| formula | space group | case | functional | result |
|---|---|---|---|---|
| gallium tin sulfide (Ga4SnS7) | Pc | electron trapped by its own lattice distortion | DFT (r2SCAN) | trapping energy 0.05 eV; level below conduction band 1.19 eV; distortion energy 1.14 eV |
| AgScP2Se6 | P-31c | (0001) surface, top layer 3 Se, then P | r²SCAN+rVV10 | surface energy 0.14 J/m² |